Crystal & System & Functional & Remark & Result \\
\hline
gas-phase reaction SnMe3(OEt) → SnMe3(OH) + C2H4 & - & ωB97M-V//PBE0-D3(BJ) & not checked against measurements & activation enthalpy at 298 K (one step) 254.2 kJ/mol; Gibbs energy of activation at 298 K and 1 bar (one step) 253 kJ/mol; Gibbs energy of activation at 500 K and 1 bar (one step) 251 kJ/mol; Gibbs energy of activation at 700 K and 1 bar (one step) 249 kJ/mol \\
gas-phase reaction Mg(NMe2)2 → MgH(NMe2) + MeN=CH2 & - & CCSD(T)//PBE0-D3(BJ) & not checked against measurements; the saddle lies below the separated products & activation enthalpy at 298 K (one step) 123.5 kJ/mol \\
gas-phase reaction GeMe3(OiPr) → GeHMe3 + Me2CO & - & PBE0-D3(BJ) & not checked against measurements & activation enthalpy at 298 K (one step) 237.8 kJ/mol; activation entropy at 298 K and 1 bar (one step) -14 J/(mol K) \\
gas-phase reaction TaMe5 + H2S → TaMe4(SH) + CH4 & - & r2SCAN-D4//PBE0-D3(BJ) & not checked against measurements; the barrier from the reactants' complex may be much higher & activation enthalpy at 298 K (one step, from separated reactants) 15.2 kJ/mol \\
metathesis reaction PtCl2(CO)2(g) + SiH3N(CH3)2(g) → Pt(N(CH3)2)Cl(CO)2(g) + SiH3Cl(g) & - & ωB97M-V//ωB97X-D3(BJ) & not checked against measurements & activation enthalpy at 298 K (from separated reactants, singlet path) 43.2 kJ/mol \\
gas-phase reaction HfCp2Cl2 + SiF(OH)(OSiH3)2 → Hf(OSiF(OSiH3)2)Cp2Cl + HCl & second reactant: a molecular model of a silanol beside a fluoride; surface modeled: silica & ωB97M-V//ωB97X-D3(BJ) & not checked against measurements & activation enthalpy at 298 K (from separated reactants, singlet path) -6.0 kJ/mol \\
the gas-phase reaction GeH3(NH2) → GeH2 + NH3 & - & PBE0-D3(BJ) & not checked against measurements & activation enthalpy at 298 K (one step) 226.8 kJ/mol; activation entropy at 298 K and 1 bar (one step) 3 J/(mol K) \\
gas-phase reaction Sc(Me-amd)Cp2 → Sc(CH3NC(CH2)NCH3)Cp + CpH & Me-amd: N,N'-dimethylacetamidinate & r2SCAN+rVV10//PBE0-D3(BJ) & the same calculation in ωB97M-V missed its lab check on main-group barriers; the saddle lies below the separated products & activation enthalpy at 298 K (one step) 202.0 kJ/mol \\
gas-phase reaction Sn(dmamp)2 + HF → SnF(dmamp) + Hdmamp & dmamp: 1-dimethylamino-2-methyl-2-propoxo & PBE0-D3(BJ) & not checked against measurements; the saddle lies below the separated products; the reactants first form a complex; the barrier from the reactants' complex may be much higher & activation enthalpy at 298 K (one step, from separated reactants) -33.3 kJ/mol; activation entropy at 298 K and 1 bar (one step, from separated reactants) -149 J/(mol K) \\
gas-phase reaction Al(iPr-amd)(C2H5)2 → Al(CH3CH(CH3)NC(CH2)NCH(CH3)CH3)(C2H5) + C2H6 & iPr-amd: N,N'-diisopropylacetamidinate & RPBE//PBE0-D3(BJ) & the same calculation in ωB97M-V missed its lab check on main-group barriers & activation enthalpy at 298 K (one step) 243.6 kJ/mol \\
the gas-phase oxygen transfer WOCl4 + CO → WCl4 + CO2 & - & PW6B95-D3(BJ)//ωB97X-D3(BJ) & the same calculation in ωB97M-V missed its lab check on activation energies; a far lower saddle may exist; strong spin-orbit coupling is left out & activation enthalpy at 298 K (from separated reactants, triplet path) 313.2 kJ/mol \\
gas-phase reaction InCl2(NHiPr) → InHCl2 + HN=CMe2 & - & ωB97M-V//PBE0-D3(BJ) & not checked against measurements & activation enthalpy at 298 K (one step) 131.9 kJ/mol; Gibbs energy of activation at 298 K and 1 bar (one step) 136 kJ/mol; Gibbs energy of activation at 500 K and 1 bar (one step) 137 kJ/mol; Gibbs energy of activation at 700 K and 1 bar (one step) 138 kJ/mol \\
vapor-phase conversion of Ru(CO)4 into RuH(NH2)(CO)4 via NH3 oxidative addition & - & PBE0-D3(BJ)//ωB97X-D3(BJ) & the same calculation in ωB97M-V missed its lab check on activation energies & activation enthalpy at 298 K (from separated reactants, singlet path) 82.5 kJ/mol \\
gas-phase reaction Mo(NEt2)6 + NH3 → Mo(NH2)(NEt2)5 + HNEt2 & - & PBE0-D3(BJ) & not checked against measurements; a species has a lower, rearranged form; the barrier from the reactants' complex may be much higher & activation enthalpy at 298 K (one step, from separated reactants) 292.3 kJ/mol; activation entropy at 298 K and 1 bar (one step, from separated reactants) -181 J/(mol K) \\
gas-phase reaction Ni(MeCp)2 + H2O → Ni(MeCp)(OH) + MeCpH & - & PBE0-D3(BJ) & not checked against measurements; the saddle lies below the separated products; the barrier from the reactants' complex may be much higher & activation enthalpy at 298 K (one step, from separated reactants) 89.3 kJ/mol; activation entropy at 298 K and 1 bar (one step, from separated reactants) -151 J/(mol K) \\
gas-phase reaction Mo(O)HCl2 → MoOCl + HCl & - & PBE0-D3(BJ) & not checked against measurements; the saddle lies below the separated products; the products need a change of spin & activation enthalpy at 298 K (one step) 223.4 kJ/mol; activation entropy at 298 K and 1 bar (one step) 13 J/(mol K) \\
gas-phase silylation reaction HfCl4 + Si2H6 → Hf(SiH3)Cl3 + SiH3Cl & - & PBE0-D3(BJ)//ωB97X-D3(BJ) & not checked against measurements & activation enthalpy at 298 K (from separated reactants, singlet path) 138.7 kJ/mol \\
the gas-phase reaction SiH2(NMe2)2 → Si(NMe2)2 + H2 & - & PBE0-D3(BJ) & the same calculation in ωB97M-V missed its lab check & activation enthalpy at 298 K (one step) 289.4 kJ/mol; activation entropy at 298 K and 1 bar (one step) 7 J/(mol K) \\
the gas-phase reaction AlH(CH3)I → Al(CH3) + HI & - & rev-vdW-DF2//PBE0-D3(BJ) & the same calculation in ωB97M-V missed its lab check on main-group barriers; the saddle lies below the separated products & activation enthalpy at 298 K (one step) 207.5 kJ/mol \\
gas-phase reaction TeHEt → TeH2 + C2H4 & - & PBE0-D3(BJ) & not checked against measurements & activation enthalpy at 298 K (one step) 206.2 kJ/mol; activation entropy at 298 K and 1 bar (one step) 26 J/(mol K) \\
the gas-phase reaction ZnMe(NHEt) → ZnMe(NH2) + C2H4 & - & ωB97M-V//PBE0-D3(BJ) & not checked against measurements & activation enthalpy at 298 K (one step) 264.6 kJ/mol; Gibbs energy of activation at 298 K and 1 bar (one step) 265 kJ/mol; Gibbs energy of activation at 500 K and 1 bar (one step) 265 kJ/mol; Gibbs energy of activation at 700 K and 1 bar (one step) 265 kJ/mol \\
gas-phase reaction PMe3 + H2O → PMe2(OH) + CH4 & - & ωB97M-V//PBE0-D3(BJ) & not checked against measurements; the barrier from the reactants' complex may be much higher & activation enthalpy at 298 K (one step, from separated reactants) 293.3 kJ/mol; Gibbs energy of activation at 298 K and 1 bar (one step, from separated reactants) 334 kJ/mol; Gibbs energy of activation at 500 K and 1 bar (one step, from separated reactants) 362 kJ/mol; Gibbs energy of activation at 700 K and 1 bar (one step, from separated reactants) 389 kJ/mol \\
gas-phase reaction Zr(nBu)(NMe2)3 → ZrH(NMe2)3 + C4H8 & C4H8: 1-butene & ωB97M(2)//PBE0-D3(BJ) & not checked against measurements & activation enthalpy at 298 K (one step) 127.5 kJ/mol \\
gas-phase reaction SiH2I2 → SiHI + HI & - & optB88-vdW//PBE0-D3(BJ) & the same calculation in ωB97M-V missed its lab check on main-group barriers; the saddle lies below the separated products & activation enthalpy at 298 K (one step) 221.1 kJ/mol \\
gas-phase reaction MoOCl4 + SiH(OSiH3)3 → MoO(Si(OSiH3)3)Cl3 + HCl & second reactant: a molecular model of a hydride; surface modeled: silica & PW6B95-D3(BJ)//ωB97X-D3(BJ) (ωB97X-V for some structures) & not checked against measurements & activation enthalpy at 298 K (from separated reactants, singlet path) 94.5 kJ/mol \\
the gas-phase reaction GeH3(vinyl) → GeH4 + C2H2 & - & r2SCAN-D4//PBE0-D3(BJ) & not checked against measurements & activation enthalpy at 298 K (one step) 362.4 kJ/mol \\
the gas-phase reaction Al(N(CH3)2)F2 → AlHF2 + CH3NCH2 & - & optB88-vdW//PBE0-D3(BJ) & the same calculation in ωB97M-V missed its lab check on main-group barriers; the saddle lies below the separated products & activation enthalpy at 298 K (one step) 141.5 kJ/mol \\
the gas-phase reaction PH2(NEt2) → PH3 + EtN=CHMe & - & r2SCAN-D4//PBE0-D3(BJ) & not checked against measurements & activation enthalpy at 298 K (one step) 292.8 kJ/mol \\
gas-phase reaction Hf(MeCp)2Me(OMe) + H2O → Hf(MeCp)2Me(OH) + MeOH & - & ωB97M-V//PBE0-D3(BJ) & not checked against measurements; the barrier from the reactants' complex may be much higher & activation enthalpy at 298 K (one step, from separated reactants) 20.1 kJ/mol; Gibbs energy of activation at 298 K and 1 bar (one step, from separated reactants) 72 kJ/mol; Gibbs energy of activation at 500 K and 1 bar (one step, from separated reactants) 107 kJ/mol; Gibbs energy of activation at 700 K and 1 bar (one step, from separated reactants) 142 kJ/mol \\
the gas-phase ligand exchange GeCl4 + SiH(CH3)3 → GeHCl3 + SiCl(CH3)3 & - & PBE0-D3(BJ)//ωB97X-D3(BJ) & not checked against measurements & activation enthalpy at 298 K (from separated reactants, singlet path) 129.8 kJ/mol \\
gas-phase reaction Sn(OiPr)4 + HF → SnF(OiPr)3 + iPrOH & - & ωB97M(2)//PBE0-D3(BJ) & not checked against measurements; the saddle lies below the separated products; the reactants first form a complex; the barrier from the reactants' complex may be much higher & activation enthalpy at 298 K (one step, from separated reactants) -28.7 kJ/mol \\
gas-phase reaction Sn(OiPr)4 + H2S → Sn(OiPr)3(SH) + iPrOH & - & r2SCAN-D4//PBE0-D3(BJ) & not checked against measurements; the barrier from the reactants' complex may be much higher & activation enthalpy at 298 K (one step, from separated reactants) -12.5 kJ/mol \\